Computed values

Al (aluminum) in Fm-3m, self-supporting film (orientation (111), thickness 0.69 nm), 3 atomic layers thick, top surface covered by an ordered fluorine overlayer at 7.3 atoms nm⁻², T = 300 K, current ∥ [1-21]
functional: r²SCAN
remark: not checked against measurements; partly reconstructed from the ideal cut
ballistic conductance per unit width: 13.2 G₀/nm
ballistic electrical conductance divided by cross-section area: 1.48 ×10¹⁵ S/m²
ballistic conductance per unit area normalised by its bulk value: 1.04
conductivity normalised by its bulk value at the same constant τ: 0.912
ballistic conductance ratio G/G_clean (same crystallographic direction): 1.21

a-InZnO (In:Zn = 2:1), Zn atom (bonded to 5 O; 2.59 Å from the defect) at interstitial H (charge -1; as a hydroxyl; nearest metals Zn at 2.5 Å, Zn at 2.6 Å, In at 2.6 Å, In at 2.6 Å and In at 2.8 Å)
functional: r²SCAN
remark: such values missed their lab check; a learned potential made the glass; it may ionize in a larger cell; metals trap two of the electrons, and in HSE06 such forms are almost never as stable as charge +1; includes a lasting rearrangement of the glass
zinc-67 quadrupolar coupling C_Q: -3.1 MHz
ηQ: 0.11